crystal; system; theory; remark; result
H at an interstitial site in amorphous In-Ga-Zn oxide (In:Ga:Zn = 2:1:1 at. ratio); 171-atom sample no. 8; HSE06 + transition-state theory with r2SCAN prefactors; "a learned potential made the glass; the activation energy is too high, to judge by measurements"; log10 of the pre-exponential factor of the diffusion coefficient in cm²/s, q = +1, from 100 to 400 °C -2.0
H at an interstitial site in low-density amorphous InGaZnO4, ρ = 4.75 g cm⁻³; 168-atom sample no. 3; HSE06 + transition-state theory with r2SCAN prefactors; "a learned potential made the glass; the activation energy is too high, to judge by measurements"; log10 of the pre-exponential factor of the diffusion coefficient in cm²/s, q = +1, from 100 to 400 °C -1.7
interstitial H in amorphous In-Zn-O with an In/Zn atomic ratio of 1/2; 156-atom sample no. 6; r2SCAN + transition-state theory; "a learned potential made the glass; the activation energy is too high, to judge by measurements"; log10 of the pre-exponential factor of the diffusion coefficient in cm²/s, q = +1, from 100 to 400 °C -0.7
an O vacancy in amorphous In-Ga-Zn oxide (In:Ga:Zn = 1:3:2); 168-atom sample no. 3; HSE06 (relaxed in HSE06) + transition-state theory with r2SCAN prefactors; "a learned potential made the glass; not checked against measurements"; log10 of the pre-exponential factor of the diffusion coefficient in cm²/s, q = +2, from 100 to 400 °C -1.7